DFT results

PET-OMat-S (machine-learned potential) gives Ga₅AlP₄As₂ (No. 156) a lowest Γ-point phonon frequency excluding acoustic modes (imaginary reported as negative) of 39.76 cm⁻¹.
PBEsol+DMFT predicts that intermetallic MgTaRuIr (No. 216) has a largest paramagnetic-state d-shell local moment at long times of 0.038 μB, a maximum short-time (τ = 0) d-shell moment of 1.406 μB and a quasiparticle mass renormalization of 1.056.
r²SCAN gives InGaNBi (P3m1) a density of states N(E) averaged over approximately EF ± 0.2 eV of 0.201 states/eV per atom.
r2SCAN-L gives HfZr₅C₃N₃ (No. 156) a mean atomic volume of 12.5 Å³/atom.
r2SCAN-L predicts that In3Ga3Sb4As2 (P3m1) has a mean atomic volume of 30.0 Å³/atom.
HLE17 predicts that NaInW2O8 (P-3m1) (remark: doubtful) has a CBM effective mass of 2.59 m₀.
GGA-PBEsol gives Ag₂AuTeSe₃Br (No. 8) (remark: doubtful: the gap is so narrow that the bands may be inverted) a CBM effective mass of 0.11 m₀.
GGA-PBEsol gives La₆Sc₂SO (No. 225) (remark: doubtful: the cell and its end members may not have kept one structure) a ΔH_mix relative to La₃ScO (Pm3̄m) and La₃ScS (Pm3̄m) of -7.808 meV atom⁻¹.
Stillinger-Weber (force field) gives Cd₄S₃Se (No. 160) a mean atomic volume of 25.5 Å³/atom.
vdW-DF3-opt1 predicts that PtCu2Al (P4/mmm) has a density of states N(E) averaged over approximately EF ± 0.2 eV of 0.392 states/eV per atom and a Fermi velocity averaged over the Fermi surface of 6.498 10⁵ m/s.
rVV10 predicts that SrPb₂O₂I₂ (No. 12) (+2% biaxial strain in the (001) plane) has a lowest Γ-point phonon frequency excluding acoustic modes (imaginary reported as negative) of 36.59 cm⁻¹.
HSE06+D3(BJ) gives ZrSn₂S₅Se (No. 156) an E_f of -0.98 eV/atom.
r²SCAN gives intermetallic PtPd₃Mn₄ (No. 139) (-3.6% uniaxial strain along [100]) a magnetic moment of 0.00 μB/atom.
GGA-PBEsol gives intermetallic CaLiYIn (No. 216) a bulk modulus K of 41 GPa.
GGA-PBEsol gives barium magnesium germanide (BaMgGe) (No. 62) an arithmetic mean of the Voigt and Reuss shear moduli of 23.35 GPa, a Hill-averaged Young's modulus of 57.61 GPa, a ν_VRH of 0.234, a longitudinal sound velocity vl (polycrystalline) of 3.758 km/s, a polycrystalline transverse sound velocity of 2.215 km/s and a Debye temperature derived from elastic moduli of 242.8 K.
WC predicts that calcium gallium arsenide (CaGa₂As₂) (No. 166) (remark: doubtful: the gap is so narrow that the bands may be crossed or inverted) has a theoretical smallest direct gap of 0.371 eV.
MS-PBEl predicts that MnNi3Ga2 (P-3m1) (remark: doubtful: it includes the strain energy of another functional's geometry) has an E_f of -0.40 eV/atom.
r2SCAN+D3(BJ)-ATM predicts that Mg₂Cd₄S₃Se₃ (No. 156) has an ε∞ (isotropic average) of 5.174 and a long-wavelength index of refraction (isotropic average) of 2.275.
r²SCAN predicts that intermetallic IrRh₅Co₄ (No. 65) (remark: not the ground state) has a magnetic moment of 1.37 μB/atom.
MACE-MPA-0+D3(BJ) (machine-learned potential) predicts that Rb2ThAu2Te4 (C2/m) has an E_f of -0.83 eV/atom.
GGA-PBEsol gives intermetallic Nb₃IrPt₂ (No. 123) an E_f of -0.64 eV/atom.
PBE0 predicts that cubic MnZrF6 (Fm-3m) (-1% biaxial strain in the (001) plane) has a largest atomic spin magnetic moment of 4.459 μB, an energy relative to the unstrained structure of 2.128 meV atom⁻¹ and an average in-plane stress (σxx + σyy)/2 (tensile > 0) of -2.000 GPa.
HSE gives AgBC4P3N (R3m) a theoretical band-gap energy of 4.20 eV.
HSE gives magnesium tantalum oxide (Mg₄TaO₅) (No. 87) an E_f of -2.17 eV/atom.
GGA-PBEsol gives Ga3NAs2 (P3m1) (remark: doubtful) an electrical resistivity at 300 K of 90.9 micro-ohm cm.
GGA-PBEsol gives YTlGeI6 (P312) an E_f of -1.07 eV/atom.
AM05 gives mercury lead sulfide (HgPbS₂) (No. 115) (remark: doubtful) a directional harmonic mean hole mass ⟨1/mh*⟩⁻¹ of 1.039 m₀.
r²SCAN predicts that magnesium mercury telluride (MgHg₃Te₄) (No. 121) has a mean atomic volume of 35.1 Å³/atom.
vdW-DF2 gives intermetallic Y₂Pt₂In (No. 71) (remark: doubtful: it relaxed to a cell whose proportions differ from the given one's by over 8%) a density of states N(E) averaged over approximately EF ± 0.2 eV of 0.688 states/eV per atom.
r²SCAN gives intermetallic HfNi₃ (No. 221) (on the lattice of HfIr3) (remark: doubtful: the average over energy may be far from the value at the Fermi level itself, and can even change the other way) a density of states N(E) averaged over approximately EF ± 0.2 eV of 0.409 states/eV per atom.
r²SCAN gives intermetallic Ta₇Cr (No. 65) (remark: without LO-TO splitting) a highest optical phonon frequency at Γ of 216 cm⁻¹.
r²SCAN predicts that Rb₄HCl₃ (No. 65) (at 6 GPa) has a mean atomic volume of 27.3 Å³/atom.